First-principles data

formula  symmetry  system  theory  remark  ionisation energy [eV]
In₂Ga₃PAs₄  Imm2  (010)-oriented surface, 10.2 Å thick film  HSE06  -  5.38
BaAuSbTe₃  P2₁/m  (010)-oriented surface, 4.4 Å thick film  vdW-DF2  -  4.84
MgCdHgS3  Imm2  (010) surface, 8.2 Å film  r²SCAN  -  6.10
ordered Rb₀.₅K₀.₅C  Pnma  (010)-oriented surface, 11.4 Å thick film  PBEsol  -  3.49
CsZnBr₃  C2/m  (001)-oriented surface, 11.6 Å thick film  PBEsol  -  6.26
NaCdPS₄  I-4  (100)-oriented surface, 9.6 Å thick film  TASK  -  6.23
AlGeTe3  -  sheet  HSE06  -  5.75
SnZnTe₂  -  neutral tellurium vacancy (next to 3 Zn) in a sheet, 36-atom host supercell  PBEsol  doubtful  4.78
Hf₂N₂O  P2₁/m  (010)-oriented surface, 5.1 Å thick film  PBEsol  -  3.98
ordered InP₀.₅Sb₀.₅  Cm  (010)-oriented surface, 6.6 Å thick film  HSE06  -  5.24
Ba₄SbI₅  C2/m  (100)-oriented surface, 10.1 Å thick film  HSE06  -  4.48
Th₂S₂SeH₂  R-3m  atomically thin sheet, thickness of 3 layers  HSEsol  -  7.80